trigonal Na2Li4Ti4Te9 (P3m1) (double counting: fixed, bands: r2scan, kelvin: 600) was studied in r2SCAN+DMFT at 600 K with a fixed double counting, paramagnetic, where its PM-state E_gap (DMFT) equals 0.0 eV, its largest persistent on-site moment along one axis in the paramagnetic DMFT solution equals 1.13 μ_B and its maximum instantaneous local moment along a single axis (DMFT) equals 1.77 μ_B.

orthorhombic TiMnH (Pmma) (double counting: fixed, bands: r2scan, kelvin: 600) was studied in r2SCAN+DMFT at 600 K with a fixed double counting, paramagnetic, where its PM-state E_gap (DMFT) equals 0.0 eV, its m*/m_band (DMFT) equals 1.37, its DMFT Sommerfeld coefficient Cel/T per formula unit equals 4.9 mJ/(mol K²), its largest persistent on-site moment along one axis in the paramagnetic DMFT solution equals 0.31 μ_B and its maximum instantaneous local moment along a single axis (DMFT) equals 1.79 μ_B.

Within r2SCAN+DMFT at 600 K with a fixed double counting, paramagnetic, CoTiN (P4/nmm) (double counting: fixed, bands: r2scan, kelvin: 600) is found to have a PM-state E_gap (DMFT) of 0.0 eV.

Within r2SCAN+DMFT at 600 K with a fixed double counting, paramagnetic, tetragonal NbV2Pd9 (I4/mmm) (double counting: fixed, bands: r2scan, kelvin: 600) is found to have a PM-state E_gap (DMFT) of 0.0 eV, a largest persistent on-site moment along one axis in the paramagnetic DMFT solution of 1.18 μ_B and a maximum instantaneous local moment along a single axis (DMFT) of 2.24 μ_B.

rhombohedral Ni4Pd3Cu (R-3m) (double counting: fixed, bands: pbesol, kelvin: 600) was studied in PBEsol+DMFT at 600 K with a fixed double counting, paramagnetic, where its PM-state E_gap (DMFT) equals 0.0 eV, its m*/m_band (DMFT) equals 2.54, its DMFT Sommerfeld coefficient Cel/T per formula unit equals 142.3 mJ/(mol K²), its largest persistent on-site moment along one axis in the paramagnetic DMFT solution equals 0.54 μ_B and its maximum instantaneous local moment along a single axis (DMFT) equals 1.05 μ_B.

Within r2SCAN+DMFT at 600 K with a fixed double counting, paramagnetic, orthorhombic Mn5Be3Si7 (Fmm2) (double counting: fixed, bands: r2scan, kelvin: 600) is found to have a PM-state E_gap (DMFT) of 0.0 eV, a m*/m_band (DMFT) of 1.36, a DMFT Sommerfeld coefficient Cel/T per formula unit of 25.0 mJ/(mol K²), a largest persistent on-site moment along one axis in the paramagnetic DMFT solution of 0.31 μ_B and a maximum instantaneous local moment along a single axis (DMFT) of 1.71 μ_B.

Within r2SCAN+DMFT at 600 K with a fixed double counting, paramagnetic, rhombohedral Co6PtAl (R-3m) (double counting: fixed, bands: r2scan, kelvin: 600) is found to have a PM-state E_gap (DMFT) of 0.0 eV.

TiHS (P-6m2) (double counting: fixed, bands: r2scan, kelvin: 600) was studied in r2SCAN+DMFT at 600 K with a fixed double counting, paramagnetic, where its PM-state E_gap (DMFT) equals 0.0 eV, its m*/m_band (DMFT) equals 1.23, its DMFT Sommerfeld coefficient Cel/T per formula unit equals 5.6 mJ/(mol K²), its largest persistent on-site moment along one axis in the paramagnetic DMFT solution equals 0.17 μ_B and its maximum instantaneous local moment along a single axis (DMFT) equals 1.56 μ_B.